O on N's site next to Si on B's site in h-BN in P63/mmc (at the measured lattice, charge 0, atom: Si with 2 N at 1.75 Å and 1 O at 1.91 Å, part of the defect) was studied in r²SCAN ΔSCF (remark: such values missed their lab check; the frozen core may make Si's shifts 10 to 20% too large), where its Si 2p XPS chemical shift vs. Si on the B site (q = +1) equals -2.59 eV, its initial-state contribution to the Si 2p core-level shift relative to substitutional Si on the B site in charge state +1 equals -2.51 eV and its core-hole screening contribution to the Si 2p binding-energy shift with respect to substitutional Si_B with charge +1 equals -0.08 eV.

Within LAK with a full core hole on r²SCAN geometries, an O atom (neighbours Ga at 1.86 Å (which has 4 O), Ga at 1.92 Å (5 O), Zn at 2.09 Å (5 O), Ga at 2.20 Å (6 O)) in amorphous Ga-Zn oxide (Ga:Zn = 5:1) (defect-free, quenched sample 3, 1 eV broadening, energy scale calibrated to ZnO's measured peak) (remark: not checked against measurements; a learned potential made the glass) is found to have an O K-edge XAS peak cross-section (1st of 4 peaks) of 1.19 Mb, a maximum cross-section σ_max of O K-edge absorption peak 2 of 4 of 0.78 Mb, a maximum cross-section of the 3rd of 4 peaks in the O K-edge absorption spectrum of 0.76 Mb and a photoabsorption cross-section σ at O K-edge peak 4 of 4 of 0.41 Mb.

the gas-phase ligand exchange SiHCl(CH3)2 + SiH4 → SiH2ClCH3 + SiH3CH3 was studied in ωB97X-D3(BJ), where its Δ‡S at 298 K and 1 bar (singlet PES, referenced to separated reactants) equals -157.6 J/(mol K) and its ZPE correction to the singlet barrier height measured from the isolated reactants equals 10.5 kJ/mol.

Within PBEsol, Ge-for-Rh substitution at the Σ5 (310)[001] symmetric tilt grain boundary in RhAl of CsCl type (areal solute density 1/0.84 nm⁻²) (remark: not checked against measurements) is found to have a free-surface minus interface segregation energy per solute atom (Rice-Wang, negative = embrittling), with the most stable site on either fracture surface of -2.42 eV.

Within RPBE on r²SCAN geometries, an Ag-for-Al substitution (Ag_{Al}) in OsAl in No. 221 (remark: not checked against measurements) is found to have a dissolution energy of Ag with elemental bulk Ag and Al as reference states of 3.47 eV.

Within r2SCAN, an O atom (bonded to 1 In, 1 Ga and 2 Zn; 3.76 Å from the defect) at interstitial H (charge +1; as a hydroxyl; nearest metals In at 2.5 Å, In at 2.6 Å, Ga at 2.6 Å, Zn at 2.7 Å and In at 2.7 Å) in amorphous multicomponent oxide with In, Ga and Zn cations in a mole ratio of 2:1:3 (remark: not checked against measurements; a learned potential made the glass; without the cell's charged background, about 0.2 eV higher per unit of positive charge; with the core hole its sign may differ) is found to have an initial-state contribution to the O 1s binding energy shift from the average over O atoms in the defect-free film of 0.61 eV and an O 1s binding energy shift without final-state effects, relative to the same atom in the absence of the defect of 0.11 eV.

The reaction Zr* + 4 F* + 3 HNMe2(g) → ZrF(NMe2)3(g) + 3 HF(g) at the added Zr atom (originally bonded to 6 F) on β-ZrF4(100) with one added ZrF4 unit (1.54 nm² cell) was studied in HSE06-D3(BJ)//r²SCAN+rVV10 (remark: r2SCAN+rVV10 missed its lab check on which materials etch), where its energy of the overall reaction per atom removed equals 4.99 eV.

Within optB88-vdW//rev-vdW-DF2, *RuF5 → *RuF4 + *F on Ru(0001) predosed with aluminum to 13.8 atoms nm⁻² (A = 1.02 nm²) (remark: the same calculation in rev-vdW-DF2 missed its lab check on clean surfaces' barriers; an adsorbed state may be short-lived; it may split as it lands; further bonds break past the saddle) is found to have a transition-state energy relative to the adsorbed reactant of 0.04 eV.

A B-for-Hf substitution (B_{Hf}) in m-hafnium(IV) oxide (1×10²⁰ cm⁻³ defects in the +3 charge state, B displaced on relaxation into an interstitial–vacancy-like pair, without phonon–carrier scattering) was studied in PBEsol (partly with r²SCAN force constants) + T-matrix and Boltzmann transport (remark: the same calculation in r2SCAN missed its lab check on dopants that give free carriers; the defect's scattering is probably a little low; the host's anharmonic force constants fit less well than usual), where its mode-averaged phonon-defect scattering rate at ν = 1.5 THz equals 14 ns⁻¹, its mode-averaged phonon-defect scattering rate at ν = 2 THz equals 44 ns⁻¹, its mode-averaged phonon-defect scattering rate at ν = 3 THz equals 120 ns⁻¹, its mode-averaged phonon-defect scattering rate at ν = 4 THz equals 120 ns⁻¹, its mode-averaged phonon-defect scattering rate at ν = 6 THz equals 140 ns⁻¹ and its mode-averaged phonon-defect scattering rate at ν = 8 THz equals 180 ns⁻¹.

The reaction Si-N + HBr → Si-Br + H-N of one molecule with one Si-N bond in non-crystalline Si4O5N2 (initial state with the molecule adjacent, representative 1.73 Å bond, attacked Si with 2 O + 2 N neighbours, leaving N with 3 Si neighbours at 123° and 125° to the bond) was studied in r²SCAN+rVV10 (remark: a learned potential made the glass), where its distance between the attacked Si and the leaving N equals 1.76 angstrom, its distance of the molecule's bromine atom from the attacked silicon atom equals 2.99 angstrom, its separation between the incoming molecule's Br and the transferred H equals 1.43 angstrom and its distance of the transferred hydrogen atom from the leaving nitrogen atom equals 2.65 angstrom.

Within r²SCAN+rVV10, a surface O atom (bonded to H and Si, and to Al of the adsorbate; donating an H bond to O; 0.1 Å below the adsorbate-free surface's top heavy atom) beside intact adsorbed AlI3 on SiO2(101) (α-cristobalite, single SiOH: 4.9 nm⁻²) (surface coverage 0.61 nm⁻²) is found to have a d(O–H) of 0.99 angstrom, a d(O–Si) of 1.70 angstrom, a d(O–Al_ads) of 1.86 angstrom and a length of the hydrogen bond donated to oxygen, measured between H and the acceptor of 1.87 angstrom.

Within rev-vdW-DF2, an antiparallel bilayer of HfS2 sliding from AbC AcB to AbC BaC stacking (under a vertical pressure of 2 GPa, sites lettered from the bottom, anions in capitals) (remark: not checked against measurements) is found to have a critical shear stress for interlayer sliding of 478 MPa.

Within HSE06, the Zn-Ga pair (Zn_{In}–Ga_{In}) in cubic diindium trioxide (charge 0, spin 1/2, on the In site with 6 O at a mean 2.18 Å and the In site with 6 O at a mean 2.19 Å, about C1 symmetry, nucleus: In with 6 O at 2.13 to 2.27 Å, 4.83 Å from the atom with the most spin) (remark: a lower, rearranged state exists; the sign means little, as η is near 1) is found to have a ¹¹⁵In nuclear quadrupole coupling constant of 99.4 MHz and an EFG asymmetry (Vxx − Vyy)/Vzz of 0.95.

Within r2SCAN, substitutional hydrogen on an oxygen site, H_O, in amorphous indium gallium magnesium oxide (In:Ga:Mg = 1:1:1) (-1 charge state, H–In and H–Mg bond lengths 1.80 and 2.06 Å, shortest H···O distance 2.58 Å) (remark: a learned potential made the glass; this method's wavenumbers just missed their lab check) is found to have a highest harmonic wavenumber of H of 1582 1/cm and a net atomic charge of H from Bader analysis of -0.52 e.

The H-vacancy pair (H_{i}–V_{Ge}) in alpha-germanium (at the measured lattice, charge 0, spin 1/2, about Cs symmetry, nucleus: Ge with 3 Ge at 2.46 to 2.55 Å and 1 H at 2.72 Å, 3.57 Å from the atom with the most spin, mean of 2 alike) was studied in DD-PBE0 on HSE06 geometries (remark: probably depends on the cell's size; sensitive to the k-mesh; the isotropic part lacks core polarization), where its ⁷³Ge Fermi contact hyperfine interaction equals -27.7 MHz and its anisotropic ⁷³Ge hyperfine coupling constant b (A∥ = a + 2b) equals -1.81 MHz.

Within r²SCAN+rVV10 with HSE06 band edges, the Cr interstitial (Cr_{i}) in rock-salt lead monoselenide in No. 225 (remark: a lower state may be missing; spin-orbit coupling matters here, and is left out; less sure for a partly filled d or f shell; a charge may not be stable; this method missed its lab check) is found to have an ε(2+/+) − Ev of 0.19 eV and an Ec − ε(2+/+) of 0.53 eV.